crystal; symmetry; case; method; remark; θD from elastic constants [K]; expt.
In3SbP2; Cc; -; MACE-MPA-0+D3(BJ) (machine-learned potential); -; 230.6; -
Ni (nickel); -; -; GGA-PBE; -; 483.9; Debye temperature 375 K (fcc)
SnSi2; I-4m2; -; r²SCAN; -; 398.8; -
wurtzite magnesium telluride; -; -; GGA-PBE; -; 186.4; -
monoclinic ordered In₀.₂Ga₀.₄Al₀.₄Sb; Cm; -; PET-MAD-S 1.6+D3(BJ) (machine-learned potential); -; 240.4; -
tetragonal AgO (silver(II) oxide); P4₂/mmc; -; GGA-PBEsol; -; 168.6; -
trigonal CdBe₅Se₆; P3m1; -; GGA-PBEsol; -; 365.9; -
tetragonal ZrMoN₂; P4/mmm; -; GGA-PBEsol; -; 590.9; -
tetragonal In₃PAs₂; I4̄m2; -; r2SCAN+rVV10; -; 263.4; -
monoclinic Ge₁₁Sn; Cm; -; PET-OMAD-S (machine-learned potential); -; 295.9; -
hexagonal PdAg₃; P6̄m2; -; LDA; -; 276.0; -
Na4HgAs2; R-3m; -; WC; -; 189.6; -
InAl2AsSb2; Cm; -; MACE-MPA-0 (machine-learned potential); -; 239.3; -
CuAu-ordered Ga₀.₅Al₀.₅As; P4̄m2; -; PET-OMAD-S (machine-learned potential); -; 333.4; -
cubic MnZn₃; Pm3̄m; -; GGA-PBEsol; not the ground state; 384.6; -
monoclinic Ga₃PAsSb; Cm; -; PET-OMat-S+D3(BJ) (machine-learned potential); -; 310.6; -
SiGe; P3m1; -; GGA-PBEsol; -; 451.5; -
L12 Ni₃Fe; Pm3̄m; -; GGA-PBE; -; 496.5; Ni3Fe (phase not stated): Debye temperature 400 K (calorimetric, approximate value, specific heat)
LaSc2S4Br; P4/mmm; -; GGA-PBE; -; 242.7; -
tetragonal ReMoO₆; P4/mnc; -; MACE-MPA-0 (machine-learned potential); -; 591.1; -
trigonal Zn₆SSe₄Te; P3m1; -; GGA-PBE; -; 263.6; -
MgCd2SeTe2; P3m1; -; GGA-PBEsol; -; 175.6; -
2H-gold; -; -; GGA-PBE; -; 153.4; Au (Fm-3m): Debye temperature 170 K (approximate)
orthorhombic GaB₂N₃; Imm2; -; PET-OMAD-S (machine-learned potential); -; 1129; -
rhombohedral AgAl; R3̄m; -; r²SCAN; -; 268.9; -
orthorhombic Pd₃Fe; Pmmn; -; MACE-MPA-0 (machine-learned potential); -; 298.2; -
hexagonal cadmium selenide; -; -; r²SCAN; -; 180.9; Debye temperature 181 K
tetragonal ordered In₀.₂Ga₀.₈As; I4̄; -; GGA-PBEsol; -; 309.8; -
monoclinic ordered Sn₀.₁₂₅Si₀.₈₇₅; Pm; -; PET-OMat-S (machine-learned potential); -; 483.1; -
trigonal Cd₂BeSeTe₂; P3m1; -; GGA-PBE; -; 196.6; -
InAlPSb; Pmm2; on the lattice of InGaPSb; GGA-PBEsol; -; 281.6; -